According to LDA, ordered Ge<sub>0.4</sub>Si<sub>0.6</sub> (R3m) (biaxially strained by +1% in the (0001) plane) (remark: doubtful) has an average electron effective mass of 0.29 m₀. At the WC level, layered Li2MnO3 (C2/m) (+1.6% uniaxial strain along [010]) (remark: doubtful) shows an average electron effective mass of 3.47 m₀. At the PBE level, a sheet of SnMgO2 (-2% biaxial strain in its plane) shows an average electron effective mass of 0.77 m₀. According to LDA, SnWO<sub>5</sub> (I4mm) has an average electron effective mass of 1.34 m₀. According to PBE, cubic potassium antimonide (Fm-3m) (under 3 GPa pressure) has an average electron effective mass of 0.15 m₀. At the PBEsol level, cubic Cs3AlF6 (Fm-3m) (+2% uniaxial strain along [111]) shows an average electron effective mass of 0.43 m₀. At the r²SCAN+D3(BJ) level, chalcopyrite ZGP (uniaxial strain ε = +1% along [001]) shows an average electron effective mass of 0.36 m₀. At the r2SCAN level, NaMgF3 (Pnma) (+4.5% uniaxial strain along [100], other dimensions held) shows an average electron effective mass of 0.55 m₀.